Simulation summary

Calculations on Hf substituting for Zr (site 1 of 2) in Zr3TiN4 (space group I4/mmm) (16.7% Hf) with TASK yield a density of states within about 0.4 eV of the Fermi energy of 0.357 states/eV per atom.

Calculations on Ge substituting for Sb (site 3 of 3) in InGa4As2Sb3 (space group R3m) (1 in 9) with HSE yield a density of states within about 0.4 eV of the Fermi energy of 0.130 states/eV per atom.

With HSE, we obtain for Hf2RhNiCu2Al2 (space group P-4m2) a density of states within about 0.4 eV of the Fermi energy of 0.405 states/eV per atom.

Calculations on a neutral Ag antisite on the Au site (AgAu) in Mg3AuAg2 (space group P-3m1) (simulation box of 36 atoms) with MS-B86bl (remark: doubtful) yield a density of states within about 0.4 eV of the Fermi energy of 0.262 states/eV per atom.

Calculations on an As substitutional on Ge (AsGe) in Ni7GeSb2P2 (space group I4/mmm) (substituted fraction x = 1/4) with GGA-PBEsol (remark: doubtful: it relaxed to a cell whose proportions differ from the given one's by over 8%) yield a density of states within about 0.4 eV of the Fermi energy of 0.460 states/eV per atom.

Calculations on an Au substitutional on Pd (AuPd) (4-fold site) in Ca2MgPd3As4 (space group P-4m2) (substituted fraction x = 1/12) with TM yield a density of states within about 0.4 eV of the Fermi energy of 0.357 states/eV per atom.

Calculations on Pd substituting for Au (next to 3 Au) in Ba2Au3Ge (space group Pmm2) (16.7% Pd) with LDA yield a density of states within about 0.4 eV of the Fermi energy of 0.536 states/eV per atom.

With GGA-PBEsol, we obtain for a Eu substitutional on Sr (EuSr) in Sr2Ag4ZnSn3 (space group C222) (substituted fraction x = 1/6) a density of states within about 0.4 eV of the Fermi energy of 0.643 states/eV per atom, a spin polarization ratio near the Fermi energy of 30.29 %, a net magnetic moment of the simulation cell (spin only) of 7.076 μ_B and a max. atomic spin moment ms of 6.843 μ_B.

Calculations on a neutral Zr antisite on the La site (ZrLa) in LaZrGe (space group P4/nmm) (simulation box of 24 atoms) with r²SCAN yield a density of states within about 0.4 eV of the Fermi energy of 1.040 states/eV per atom.

Calculations on MgLaGa2Al (space group I-4m2) with BLYP yield a density of states within about 0.4 eV of the Fermi energy of 0.457 states/eV per atom.

With LDA, we obtain for Zr6Ni2Si5Ge (space group P1) (far pair) a density of states within about 0.4 eV of the Fermi energy of 0.503 states/eV per atom.

With GGA-PBEsol, we obtain for a neutral missing Pt atom (VPt) (next to 2 Ni, 8 Pt and 2 Zn) in Pt6NiZn2 (space group Fmmm) (simulation box of 27 atoms) a density of states within about 0.4 eV of the Fermi energy of 0.958 states/eV per atom, a spin polarization ratio near the Fermi energy of -9.96 % and a max. atomic spin moment ms of 0.343 μ_B.

With optB88-vdW, we obtain for Y5Te (space group P4/mmm) a density of states within about 0.4 eV of the Fermi energy of 1.376 states/eV per atom.

With GGA-PBEsol, we obtain for TiIrCo4 (space group F-43m) a density of states within about 0.4 eV of the Fermi energy of 1.258 states/eV per atom, a spin polarization ratio near the Fermi energy of -51.41 % and a max. atomic spin moment ms of 1.505 μ_B.

Calculations on a Cd substitutional on Y (CdY) in Y2BiO2 (space group I4/mmm) (doped with 25% cadmium) with BEEF-vdW yield a density of states within about 0.4 eV of the Fermi energy of 0.243 states/eV per atom.

With r2SCAN+SOC, we obtain for a Na substitutional on Ta (NaTa) in CrSi2-type TaGe2 (doped with 11.1% sodium) a density of states within about 0.4 eV of the Fermi energy of 0.297 states/eV per atom.

Calculations on an As substitutional on S (As_S) (next to 2 Mo and 1 V) in a sheet of MoVS4 (substituted fraction x = 1/24) with HISS yield a density of states within about 0.4 eV of the Fermi energy of 0.209 states/eV per atom.

With OFR2, we obtain for an Ag substitutional on Pd (AgPd) in Sr6PdZn (space group P-31c) (substituted fraction x = 1/4) a density of states within about 0.4 eV of the Fermi energy of 0.982 states/eV per atom.

With HSE12, we obtain for Al substituting for Ge in Ti3Ge (space group I4/mmm) (1 in 9) a density of states within about 0.4 eV of the Fermi energy of 0.542 states/eV per atom.

With GGA-PBEsol, we obtain for Zr3CoSi2 (space group Pnma) a density of states within about 0.4 eV of the Fermi energy of 0.732 states/eV per atom.

With optB88-vdW, we obtain for a Mo substitutional on Nb (Mo_Nb) in NbVInC (space group P-3m1) (substituted fraction x = 1/8) (remark: doubtful: the average over energy may be far from the value at the Fermi level itself, and can even change the other way) a density of states within about 0.4 eV of the Fermi energy of 0.617 states/eV per atom.

With HSE, we obtain for a Ru substitutional on Ir (RuIr) in Ca2IrCuN (space group P4/mmm) (substituted fraction x = 1/6) a density of states within about 0.4 eV of the Fermi energy of 0.319 states/eV per atom.

Calculations on Zr substituting for Pu in PuH2 (space group Fm-3m) (1 in 8) with LDA (remark: not the ground state) yield a density of states within about 0.4 eV of the Fermi energy of 1.603 states/eV per atom, a spin polarization ratio near the Fermi energy of 83.98 %, a net magnetic moment of the simulation cell (spin only) of 36.97 μ_B and a max. atomic spin moment ms of 4.195 μ_B.

With r²SCAN, we obtain for a neutral As-on-Rh antisite (12-fold site) in SrRh6SiAs3 (space group P-6m2) (33-atom cell) a density of states within about 0.4 eV of the Fermi energy of 0.440 states/eV per atom.